## monoclinic HfO2(-111) fluorinated to 18.3 F atoms/nm², Hf atom (bonded to 4 Cl, and to 2 F of the surface) of intact adsorbed HfCl4, coverage 0.76 × 10¹⁴ cm⁻²
HSE06 ΔSCF on r2SCAN+rVV10 geometries results
remark: not checked against measurements; the surface is metastable, as it has a lower form; partly dissociated, with a bond stretched by over 18%; a bond of the surface opens; less sure for a transition metal in a compound
Hf 4f7/2 binding energy shift relative to Hf bonded to 4 Cl in gas-phase HfCl4: -0.55 eV